DFT results

compound	system	theory	remark	minimum eigenvalue of ΔP_ij = P_ij(saddle) − ⟨P_ij(ground state)⟩, averaged over orientations, P being the elastic dipole tensor (positive for expansion) [eV]	intermediate principal value of the saddle-point elastic dipole tensor relative to the orientation-averaged ground state (positive = expansive) [eV]	largest principal value of the saddle-point elastic dipole tensor relative to the orientationally averaged ground-state dipole tensor (positive for lattice expansion) [eV]
C-type Y2O3	diffusion of interstitial phosphorus, path: the lowest for long-range travel, charge -1	HSE06	a rival form or path lies close; not checked against measurements	-4.2	1.8	13.6